Computed values

Q: What does r2SCAN give for CuPAsN (C2)?
A: The crystallographic density Dx is 5.220 g/cm³, the avg. NN distance rNN is 1.987 angstrom, the mean bond length at the N site for 2-fold coordination is 1.648 angstrom and the mean bond length at the As site for 2-fold coordination is 2.283 angstrom.

Task: estimate the r2SCAN result for the V-W-Fe-Ga compound V2WFe4Ga (Pmmm) (remark: doubtful).
Answer: crystallographic density Dx 9.256 g/cm³, avg. NN distance rNN 2.542 angstrom, a-axis lattice constant 3.046 angstrom, unit-cell edge length b 4.148 angstrom, c lattice constant 8.217 angstrom and mean bond length at the V site for 8-fold coordination 2.565 angstrom

Task: estimate the HSE06 result for AgAlSiTe2Se2 (C2).
Answer: crystallographic density Dx 4.874 g/cm³, avg. NN distance rNN 2.439 angstrom, a-axis lattice constant 8.447 angstrom, unit-cell edge length b 10.73 angstrom, c lattice constant 5.917 angstrom and angle β between the conventional lattice vectors a and c 133.0 °

Q: What does HSE06+D3 give for ZrHf2SSe5 (Cm)?
A: The crystallographic density Dx is 6.391 g/cm³, the avg. NN distance rNN is 2.619 angstrom and the mean bond length at the Zr site for 6-fold coordination is 2.679 angstrom.

Task: estimate the r2SCAN result for the magnesium aluminum tin oxide MgAl2SnO6 (R3).
Answer: crystallographic density Dx 5.016 g/cm³, avg. NN distance rNN 1.902 angstrom, a-axis lattice constant 5.010 angstrom, c lattice constant 13.39 angstrom and mean bond length at the Al site for 6-fold coordination 1.938 angstrom

Q: What does r2SCAN give for the Ni-Hf-Ti compound Ni9HfTi8 (P31m)?
A: The crystallographic density Dx is 7.380 g/cm³, the avg. NN distance rNN is 2.481 angstrom, the a-axis lattice constant is 7.331 angstrom, the c lattice constant is 5.268 angstrom, the mean bond length at the Ti site for 7-fold coordination is 2.600 angstrom and the mean bond length at the Hf site for 7-fold coordination is 2.608 angstrom.

Task: estimate the r2SCAN result for shandite-type Tl2Pd3S2.
Answer: crystallographic density Dx 9.291 g/cm³, avg. NN distance rNN 2.506 angstrom, a-axis lattice constant 5.883 angstrom, c lattice constant 14.17 angstrom and mean bond length at the S site for 3-fold coordination 2.338 angstrom

Task: estimate the r2SCAN result for the zirconium iridium antimonide ZrIrSb (P-42m).
Answer: crystallographic density Dx 10.35 g/cm³, avg. NN distance rNN 2.747 angstrom, a-axis lattice constant 6.448 angstrom, c lattice constant 6.255 angstrom and mean bond length at the Zr site for 4-fold coordination 2.754 angstrom

Q: What does r2SCAN give for the tin oxide SnO2 (Fd-3m)?
A: The crystallographic density Dx is 5.597 g/cm³, the avg. NN distance rNN is 2.100 angstrom, the a-axis lattice constant is 8.944 angstrom and the mean bond length at the O site for 3-fold coordination is 2.100 angstrom.
In experiments on SnO2 (tetragonal, P42/mnm), the density is 6950 kg/m³, or 6.95 g/cm³ (293 K).

Task: estimate the r2SCAN result for Hg8Be2Se6TeS3 (C2).
Answer: crystallographic density Dx 7.313 g/cm³, avg. NN distance rNN 2.506 angstrom, a-axis lattice constant 5.850 angstrom, unit-cell edge length b 30.77 angstrom, c lattice constant 5.853 angstrom and angle β between the conventional lattice vectors a and c 90.26 °

Task: estimate the HSE06 result for Ba3SiS5 (P-43m).
Answer: crystallographic density Dx 3.545 g/cm³, avg. NN distance rNN 2.592 angstrom, a-axis lattice constant 6.551 angstrom and nearest-neighbor distance averaged over S atoms 2.352 angstrom
Experiment gives Ba3SiS5 (Pnma) a density of 4.04 g/cm³ (X-ray diffraction).

Q: What does r2SCAN give for V2AgLi5S6Se2 (Cm)?
A: The crystallographic density Dx is 2.321 g/cm³, the avg. NN distance rNN is 2.281 angstrom, the a-axis lattice constant is 14.21 angstrom, the unit-cell edge length b is 8.590 angstrom, the c lattice constant is 8.399 angstrom and the angle β between the conventional lattice vectors a and c is 123.9 °.